First-principles data

## ScAl [Pm-3m], free-standing 0.51 nm thick (100) film, 3 atomic layers, both faces Al-terminated, 300 K, current along [011]
r2SCAN results
remark: not checked against measurements; another spin state competes
ballistic electrical conductance per unit transverse length: 5.24 G₀/nm
Sharvin conductance per unit area: 0.802 ×10¹⁵ S/m²
ratio of ballistic conductance per cross-sectional area to that of the bulk: 2.07
relative conductivity σ/σ_bulk (constant-τ approximation, same τ for both): 2.27

## NbSi2 [P6222], free-standing 1.1 nm thick (0001) film, 5 atomic layers, 300 K, current along [11-20]
PBEsol + non-self-consistent spin-orbit coupling on rescaled r2SCAN geometries results
remark: not checked against measurements
ballistic electrical conductance per unit transverse length: 8.04 G₀/nm
Sharvin conductance per unit area: 0.570 ×10¹⁵ S/m²
ratio of ballistic conductance per cross-sectional area to that of the bulk: 1.58
relative conductivity σ/σ_bulk (constant-τ approximation, same τ for both): 1.07